monoclinic HfO2 (space group P21/c), Ta on Hf's site next to Zr on Hf's site, charge -1, spin 1, about C1 symmetry, nucleus: O with 3 Hf at 2.12 to 2.24 Å and 1 Ta at 2.20 Å, 2.2 Å from the atom with the most spin by DD-PBE0 on HSE06 geometries -> isotropic ¹⁷O hyperfine coupling a 0.93 MHz, axial ¹⁷O hyperfine coupling b (A∥ = a + 2b) -2.66 MHz, quadrupole coupling eQVzz/h of ¹⁷O -1.00 MHz, net spin on the atom (in its Voronoi cell) 0.071 electrons
h-BN (space group P63/mmc), Be–C complex (BeB–CN), at the measured lattice, charge +1, spin 1/2, about Cs symmetry, nucleus: B with 2 N at 1.43 to 1.44 Å and 1 C at 1.53 Å, 2.94 Å from the atom with the most spin, mean of 2 alike by HSE (remark: in a test radical the isotropic part was over 25% off the all-electron value) -> principal ¹¹B hyperfine value (smallest in size) 7.18 MHz, principal ¹¹B hyperfine value (middle in size) 10.3 MHz, principal ¹¹B hyperfine value (largest in size) 12.9 MHz, core-polarization part of the isotropic ¹¹B hyperfine coupling -1.22 MHz
interstitial H near the interface of amorphous HfO2 on monolayer WS2, 5.6 Å into the amorphous HfO2 from interface 2, bonded to 1 O at charge +1, bonded to 3 Hf at charge -1 by r2SCAN+rVV10 (remark: one site in one model; the H stays a proton, with its electrons on the stack's own atoms; its depth differs with its charge; the same calculation in HSE06 missed its lab check) -> effective correlation energy U (charge 0) -3.99 eV
Si3H8* on Si-terminated C54-TiSi2(111) with 10.3 preadsorbed CH3* per nm², 1.36 nm² of surface per periodic cell by RPBE//rev-vdW-DF2 (remark: the same calculation in rev-vdW-DF2 missed its lab check on clean surfaces; the surface itself rearranges; it may split as it lands; an adsorbed state may be short-lived; the layer has a lower arrangement that the search missed; may include a further rebuilding of the surface; it binds differently on the clean surface) -> change in adsorption energy from the clean surface (positive if weaker) -0.18 eV
HfF4 (-111), reaction Hf(acac)2* + 2 F* → Hf vacancy + HfF2(acac)2(g) at a top Hf atom (originally bonded to 6 F), simulation cell with a 1.78 nm² cross-section parallel to the surface by r2SCAN+rVV10 (remark: not checked against measurements) -> desorption energy of the etch product 3.72 eV
gas-phase abstraction Ru(MeCp)2 + O → Ru(cyclo[C(CH2)CHCHCHCH])(MeCp) + OH by PBE0-D3(BJ)//ωB97X-D3(BJ) (remark: the same calculation in ωB97M-V missed its lab check on transition metals' reaction enthalpies) -> reaction enthalpy at 298 K -48.7 kJ/mol
C-type Y2O3, Al–N complex (AlY–NO), charge 0, spin 1/2, on the Y site with 6 O at a mean 2.28 Å, about C1 symmetry, nucleus: O with 4 Y at 2.23 to 2.34 Å, 3.14 Å from the atom with the most spin by HSE -> isotropic ¹⁷O hyperfine coupling a -6.22 MHz, axial ¹⁷O hyperfine coupling b (A∥ = a + 2b) -3.15 MHz, quadrupole coupling eQVzz/h of ¹⁷O 0.79 MHz, field-gradient asymmetry η 0.70, net spin on the atom (in its Voronoi cell) 0.019 electrons, net s spin on the atom (in its PAW sphere) 0.001 electrons
Ag in place of one Ta atom 0.6 Å below the N-terminated ε-TaN(10-11) surface, Ag relaxes off the site by r2SCAN+rVV10 on rescaled rev-vdW-DF2 geometries (remark: the same calculation in rev-vdW-DF2 missed its lab check on pure metals; metastable, as the impurity lies lower away from the site) -> substitution energy (Ag taken from solid Ag, Ta returned to solid Ta) 2.41 eV
C on Ga's site with added H near the interface of SiO2 on the polar faces of GaN, 3.7 Å into the GaN from interface 1, the Ga face, (0001), of GaN against SiO2 by HSE (remark: one site in one model) -> net spin moment (charge state 0) 0.00 μB
gaseous Hf(NiPr2)(OMe)3, name: (diisopropylamido)trimethoxohafnium by binary-encounter-Bethe (BEB) theory on Hartree-Fock orbitals with an ωB97M-V threshold (remark: not checked against measurements) -> peak total electron-impact ionization cross section 34.6 Å², electron energy at the peak of the ionization cross section 80 eV
the reaction CHOH* → HCO* + H* on Si-terminated ZrSi2(021) (axes c < a < b) by r2SCAN+rVV10//rev-vdW-DF2 (remark: the same calculation in rev-vdW-DF2 missed its lab check) -> activation barrier from the adsorbed reactant 0.61 eV
GaAs, B–O complex (BGa–OAs), charge -1, Cs symmetry, atom: the defect's B, with 1 O and 2 As as neighbours by r²SCAN -> on-site force constant (stiffest axis, with all other atoms held) 44.7 eV/Å², on-site force constant (middle axis, with all other atoms held) 11.1 eV/Å², on-site force constant (softest axis, with all other atoms held) 5.71 eV/Å²